ordered Mg₀.₇₅Cd₀.₂₅S in No. 115, neutral cadmium vacancy (VCd), at the Cd-rich extreme / r2SCAN+rVV10 / formation energy: 4.69 eV
lanthanum tungsten oxide La₆WO₁₂ in No. 148 / r2SCAN+rVV10 / shear modulus: 55 GPa / Young's modulus: 146 GPa
scandium cobalt germanide ScCo₂Ge in No. 225, (110)-oriented surface / r2SCAN / surface energy: 1.67 J/m²
thulium aluminum oxide TmAlO₃ in No. 62 / r2SCAN / shear modulus: 131 GPa / Young's modulus: 328 GPa
lanthanum silver selenide La₅AgSe₈ in No. 82 / r2SCAN+rVV10 / net magnetic moment: 0.00 μB per atom
ordered MoAs₁.₅P₀.₅ in No. 8, (20-1)-oriented surface / r2SCAN (remark: on the second side of (20−1), N next to P, H to As) / barrier to splitting adsorbed NH3 in r2SCAN: 1.11 eV / barrier to splitting gaseous NH3 in r2SCAN: 0.35 eV / energy of NH3's fragments side by side in r2SCAN: -0.06 eV / transition-state energy for splitting NH3 in r2SCAN: 0.35 eV
Y₈TcSi₇O₂₈ in No. 1 / PBE0 / volume: 13.1 Å³ per atom
calcium hafnium nitride CaHfN₂ in No. 166, carriers: holes / HSE06 / hole mass in HSE06 without spin-orbit coupling, in the lightest direction: 0.40 mₑ / hole mass in HSE06 without spin-orbit coupling, in the heaviest direction: 0.94 mₑ / assured density-of-states mass of the holes in HSE06 without spin-orbit coupling: 0.84 mₑ / complexity factor of the holes in HSE06 without spin-orbit coupling: 2.2 / assured complexity factor of the holes in HSE06 without spin-orbit coupling: 2.2 / least vertical distance from the holes' band to the next, near its edge, in HSE06 without spin-orbit coupling: 0.00 eV